DFT results

1. monoclinic Si2H12B2N2 (P21/c): HSE m_e* 0.89 m₀
2. monoclinic C6HCl2N3O6 (C2), under 1.5 GPa: r²SCAN+D3(BJ)-ATM (remark: doubtful) m_e* 4.75 m₀
3. trigonal InSeBr (P3m1): r²SCAN+D3(BJ) (remark: doubtful) m_e* 0.21 m₀
4. orthorhombic ScGeNO2 (I212121), at the lattice parameters of ScHfNO2: HSE m_e* 0.42 m₀
5. monoclinic Tl4C2SeS5 (C2): GGA-PBEsol (remark: doubtful) m_e* 1.53 m₀
6. trigonal H8TiP2F6 (P-3m1): r²SCAN (remark: doubtful) m_e* 5.29 m₀
7. cubic HgTlF3 (Pm-3m): MS1 m_e* 0.56 m₀
8. monoclinic C5FeO5 (C2/c), under 1.5 GPa: HSE06+D3 m_e* 3.13 m₀
9. tetragonal VInO4 (I41/a), sheared by +4.5% between the [100] and [001] axes: rMS-RPBEl m_e* 1.07 m₀
10. trigonal Zn2CaO3 (P3m1), under 6 GPa: GLLB-SC m_e* 0.33 m₀
11. rhombohedral TaCu3S3Te (R3m), +1% axial strain in the [1-100] direction: rev-vdW-DF2 (remark: doubtful) m_e* 1.16 m₀
12. triclinic Sn3Ba8GeP8 (P1): r²SCAN m_e* 0.58 m₀